rhombohedral In2GaAl2As5 (space group R3m); PET-OMAD-S (machine-learned potential); lowest ω_opt(Γ) (< 0 if imaginary) 33.52 cm⁻¹
Cr, thin film exposing the (001) face, about 10 Å thick, with Fe for the outermost Cr; r2SCAN (remark: doubtful); DOS within ~0.2 eV of E_F 0.754 states/eV per atom; spin polarization near the Fermi level -17.02 %; largest single-site spin moment (m_max) 2.743 μB